First-principles data

formula & symmetry & system & functional & remark & result \\
\hline
hexagonal Ag1 As1 Ba1 & P6$_{3}$/mmc & holes & HSE06 with spin–orbit coupling & - & maximum power factor divided by relaxation time at 300 K 3.8 ×10¹⁰ W/(m K² s); maximum power factor divided by relaxation time at 600 K 13 ×10¹⁰ W/(m K² s); maximum power factor divided by relaxation time at 900 K 23 ×10¹⁰ W/(m K² s) \\
MgBe2Te3 & Cc & electrons & r2SCAN with spin–orbit coupling & - & maximum power factor divided by relaxation time at 300 K 7.0 ×10¹⁰ W/(m K² s); maximum power factor divided by relaxation time at 600 K 22 ×10¹⁰ W/(m K² s); maximum power factor divided by relaxation time at 900 K 39 ×10¹⁰ W/(m K² s) \\
Ag4SiO4 & P42/n & electrons & HSE06 with spin–orbit coupling & - & Seebeck coefficient α for a doping density of 1e+18/cm³ at 300 K -463 μV K⁻¹; Seebeck coefficient α for a doping density of 1e+19/cm³ at 300 K -268 μV K⁻¹; Seebeck coefficient α for a doping density of 1e+20/cm³ at 300 K -102 μV K⁻¹; Seebeck coefficient α for a doping density of 1e+21/cm³ at 300 K -27 μV K⁻¹ \\
hexagonal B2 Be2 F1 K1 O6 Sr1 & P6$_{3}$/m & absolute temperature 300 K & r2SCAN & - & cubic-to-harmonic force ratio in percent at classical thermal displacements 14; percent of heat-carrying phonon scattering due to four-phonon processes 19; percent of lattice heat conduction due to interband phonon tunneling 19 \\
orthorhombic Li1 Na3 O7 P2 & C222$_{1}$ & electron transport & HSE06 with spin–orbit coupling & - & maximum power factor divided by relaxation time at 300 K 3.1 ×10¹⁰ W/(m K² s); maximum power factor divided by relaxation time at 600 K 8.4 ×10¹⁰ W/(m K² s); maximum power factor divided by relaxation time at 900 K 16 ×10¹⁰ W/(m K² s) \\
orthorhombic Cl1 Ga1 S1 & Pmn2$_{1}$ & absolute temperature 300 K & r2SCAN+rVV10 & - & median heat-carrier speed in the most thermally conductive direction 1.9 km/s; median relaxation time τ of the heat carriers in the direction of maximum thermal conductivity 5.9 ps \\
monoclinic ordered WSe$_{0.5}$S$_{1.5}$ & Pm & - & r2SCAN & signs depend on the cell's orientation & second-order nonlinear coefficient d$_{12}$ -21.9 pm/V; second-order nonlinear coefficient d$_{11}$ 20.6 pm/V; second-order nonlinear coefficient d$_{33}$ 5.25 pm/V; second-order nonlinear coefficient d$_{32}$ -1.56 pm/V; second-order nonlinear coefficient d$_{31}$ -1.06 pm/V; second-order nonlinear coefficient d$_{13}$ -0.11 pm/V \\
hexagonal Ga1 Mn1 S7 Y3 & P6$_{3}$ & - & r2SCAN and HSE06 & - & highest polar LO phonon frequency 404 cm-1 \\
tetragonal F1 Gd4 Na5 O16 Si4 & I-4 & - & r2SCAN & - & one-dimensional r.m.s. amplitude of vibration of sodium atoms at 298 K 0.132 Å; one-dimensional r.m.s. amplitude of vibration of gadolinium atoms at 298 K 0.068 Å; one-dimensional r.m.s. amplitude of vibration of silicon atoms at 298 K 0.068 Å; one-dimensional r.m.s. amplitude of vibration of oxygen atoms at 298 K 0.094 Å; one-dimensional r.m.s. amplitude of vibration of fluorine atoms at 298 K 0.107 Å \\
rhombohedral Na1 S2 Sm1 & R-3m & - & r2SCAN & - & electron–LO-phonon coupling constant α$_{e}$ 1.92; polaron binding energy E$_{pol}$ (electron) 73 meV; polaronic electron mass 0.81 mₑ; effective LO phonon energy ħω_LO 37 meV \\
tetragonal Ni1 O6 Rh1 Ta1 & P4$_{2}$nm & - & r2SCAN+U and HSE06 & - & strongest IR peak position 544 cm-1; integrated molar absorption coefficient of the strongest IR band 4534 km/mol; total infrared absorption intensity 18611 km/mol; highest polar LO phonon frequency 819 cm-1 \\
hexagonal Cs1 Dy1 S2 & P6$_{3}$/mmc & - & r2SCAN+rVV10 & - & specific heat at constant volume at 298 K 0.262 J/(g K) \\